Calculated properties

| crystal | system | functional | remark | result |
|---|---|---|---|---|
| isolated system of one neutral iron atom and one neutral krypton atom | lowest electronic state found, classical scattering by the repulsive part of the potential, Kr striking Fe at rest, by laboratory energy | scalar-relativistic r2SCAN | not checked against measurements | nuclear contribution to the stopping cross section at 250 eV 461 eV Å²; nuclear contribution to the stopping cross section at 750 eV 857 eV Å²; nuclear contribution to the stopping cross section at 2501 eV 1550 eV Å²; nuclear contribution to the stopping cross section at 7502 eV 2340 eV Å² |
| isolated system of one neutral helium atom and one neutral tungsten atom | lowest electronic state found, classical scattering by the repulsive part of the potential, He striking W at rest, by laboratory energy | scalar-relativistic r2SCAN | not checked against measurements | nuclear contribution to the stopping cross section at 102 eV 7.41 eV Å²; nuclear contribution to the stopping cross section at 307 eV 11.6 eV Å²; nuclear contribution to the stopping cross section at 1022 eV 16.6 eV Å²; nuclear contribution to the stopping cross section at 3065 eV 20.0 eV Å² |
| single gas-phase pair of neutral Bi atoms | lowest electronic state found, classical scattering by the repulsive part of the potential, Bi striking Bi at rest, by laboratory energy | scalar-relativistic r2SCAN | not checked against measurements | nuclear contribution to the stopping cross section at 200 eV 658 eV Å²; nuclear contribution to the stopping cross section at 600 eV 1320 eV Å²; nuclear contribution to the stopping cross section at 2000 eV 2620 eV Å²; nuclear contribution to the stopping cross section at 6000 eV 4480 eV Å² |
| single gas-phase pair of neutral Nb atoms | lowest electronic state found, classical scattering by the repulsive part of the potential, Nb striking Nb at rest, by laboratory energy | scalar-relativistic r2SCAN | not checked against measurements | nuclear contribution to the stopping cross section at 200 eV 443 eV Å²; nuclear contribution to the stopping cross section at 600 eV 896 eV Å²; nuclear contribution to the stopping cross section at 2000 eV 1710 eV Å²; nuclear contribution to the stopping cross section at 6000 eV 2670 eV Å² |
| an isolated pair of neutral Sc and As atoms | lowest electronic state found, classical scattering by the repulsive part of the potential, Sc striking As at rest, by laboratory energy | scalar-relativistic r2SCAN | not checked against measurements | nuclear contribution to the stopping cross section at 160 eV 289 eV Å²; nuclear contribution to the stopping cross section at 480 eV 518 eV Å²; nuclear contribution to the stopping cross section at 1600 eV 851 eV Å²; nuclear contribution to the stopping cross section at 4800 eV 1280 eV Å² |
| isolated system of one neutral bromine atom and one neutral silver atom | lowest electronic state found, classical scattering by the repulsive part of the potential, Br striking Ag at rest, by laboratory energy | scalar-relativistic r2SCAN | not checked against measurements | nuclear contribution to the stopping cross section at 174 eV 389 eV Å²; nuclear contribution to the stopping cross section at 522 eV 760 eV Å²; nuclear contribution to the stopping cross section at 1741 eV 1430 eV Å²; nuclear contribution to the stopping cross section at 5222 eV 2230 eV Å² |
| isolated system of one neutral beryllium atom and one neutral cesium atom | lowest electronic state found, classical scattering by the repulsive part of the potential, Be striking Cs at rest, by laboratory energy | scalar-relativistic r2SCAN | not checked against measurements | nuclear contribution to the stopping cross section at 107 eV 37.1 eV Å²; nuclear contribution to the stopping cross section at 320 eV 56.9 eV Å²; nuclear contribution to the stopping cross section at 1068 eV 82.0 eV Å²; nuclear contribution to the stopping cross section at 3203 eV 99.5 eV Å² |
| an isolated pair of neutral Ge and Tl atoms | lowest electronic state found, classical scattering by the repulsive part of the potential, Tl striking Ge at rest, by laboratory energy | scalar-relativistic r2SCAN | not checked against measurements | nuclear contribution to the stopping cross section at 381 eV 718 eV Å²; nuclear contribution to the stopping cross section at 1144 eV 1410 eV Å²; nuclear contribution to the stopping cross section at 3814 eV 2670 eV Å²; nuclear contribution to the stopping cross section at 11442 eV 4420 eV Å² |